First-principles data

r²SCAN run on intergranular diffusion of B along the Σ5 (001) twist grain boundary of fcc Rh (remark: this method missed its lab check; may depend on the cell's width) finished: energy difference between interstitial B and the most stable state of B there = 0.00 eV